Computed values

NiPt2Zn3 intermetallic (P4/mmm, No. 123) by r2SCAN (remark: metallic, and in good metals electrons carry most of the heat) => B/G 2.70, longitudinal speed of sound 4.57 km s⁻¹, transverse wave speed c_T 2.28 km s⁻¹, average sound velocity 2.55 km s⁻¹, Debye temperature 321 K, minimum lattice contribution to the thermal conductivity 0.90 W/(m·K)
Fr2CuMnS4 (Fddd) by r²SCAN+rVV10 => E_hull 17 meV per atom, mass per unit volume 4.93 g/cc, formation enthalpy with spin-orbit coupling -0.950 eV per atom